{"compound": "bare m-HfO2(001) surface", "system": "C atom (bonded to 2 C and O) of intact adsorbed hexafluoroacetylacetone (enol), coverage 0.95 × 10¹⁴ cm⁻²", "method": "r2SCAN on r2SCAN+rVV10 geometries", "remark": "the surface is metastable, as it has a lower form; at best metastable, as a reacted form is lower; a bond of the surface opens", "Bader charge on C in the ground state [e]": 0.72, "Q_Bader of C (final state, incl. core-hole charge) [e]": -0.52, "number of electrons gained by the adsorbate on core-hole formation from Bader analysis, which overestimates the charge transfer": 0.24}